1. GeSi2N4 (space group Pm), Al substituting for Si (site 1 of 4), 1 in 8: DFT-PBEsol substitution energy 1.5 eV
2. CsHg2 (space group Fd-3m): DFT-PBE (remark: doubtful) density of states within about 0.4 eV of the Fermi level 0.703 states/eV per atom
3. 2H-gallium antimonide: DFT-PBE volume 30 Å³ per atom
4. AlBiLaScO<sub>6</sub> (space group R3, no. 146): DFT (LDA) transverse speed of sound in a polycrystal 3.413 km/s, elastic Debye temperature 497.8 K
5. Ga<sub>3</sub>In<sub>2</sub>PAs<sub>4</sub> (space group R3m, no. 160): DFT-PBEsol formation energy -0.3 eV per atom
6. Mg2CdC3N6 (space group C2/m): DFT (LDA) electron effective mass 1.05 electron masses
7. hexagonal perovskite rubidium nickel chloride: DFT-r2SCAN (remark: not the ground state) calculated band gap 2.2 eV
8. Ta-Nb-Ru compound TaNbRu<sub>2</sub> (space group P4/mmm, no. 123), (110) surface, 10.7 Å film: DFT-r2SCAN (remark: doubtful) density of states within about 0.2 eV of the Fermi level 0.903 states/eV per atom
9. YSeH (space group P-6m2, no. 187): LAK (remark: doubtful: it includes the strain energy of another functional's geometry) formation energy -1.5 eV per atom
10. hafnium zirconium selenide HfZr<sub>4</sub>Se<sub>10</sub> (space group R-3m, no. 166), neutral Se vacancy defect (site 2 of 5), 45-atom cell: GFN1-xTB (tight binding) density of states within about 0.4 eV of the Fermi level 1.039 states/eV per atom
11. Al<sub>2</sub>BN<sub>3</sub>(100) (space group Cmc2<sub>1</sub>, no. 36), 4.5 Å film: PBE0@PBE electron affinity 2.1 eV
12. Ge<sub>5</sub>SiN<sub>8</sub> (space group I-4, no. 82): DFT-PBEsol calculated widest gap near the Fermi level 2.125 eV, calculated gap between filled and empty levels 2.125 eV